Simulation summary

## Mo(110)-(2×1) with 0.5 ML of O in threefold hollow sites, surface Mo atom (bonded to O and 9 Mo, and to N and 2 F of the adsorbate; 0.9 Å below the adsorbate-free surface's top heavy atom) beside reacted NF3 (split into N (on Mo) and 3 × F (on Mo)), surface concentration Γ = 0.89 nm⁻²
r²SCAN on r²SCAN+rVV10 geometries results
remark: other products may be lower
Q_Bader of Mo (ground state): 1.13 e
Bader charge on core-ionised Mo, counting the hole's positive charge: 0.68 e